Calculated properties

Crystal & Symmetry & Case & Theory & Result & measured \\
\hline
(1 0 0)-oriented CaN5OTa3 surface & Ama2, #40 & - & DFT (r2SCAN) & VBM depth below vacuum 4.82 eV & - \\
barium zirconium sulfide Ba3ZrS5 & P4/mmm, #123 & (0 0 1) face & r2SCAN+rVV10 & surface energy 0.48 J/m^2 & - \\
CaI2 & P-3m1 & - & hybrid DFT (HSE06) & theoretical band gap 4.55 eV & band gap 6.0 eV \\
yttrium niobium oxide YNbO3 & Pca21, #29 & - & an independent-particle absorption spectrum (r2SCAN, shifted to HSE06's gap) & theoretical offset of the absorption edge above E_g 0.02 eV; refractive-index anisotropy at 589 nm 1.172; refractive index at 589 nm 2.88 & - \\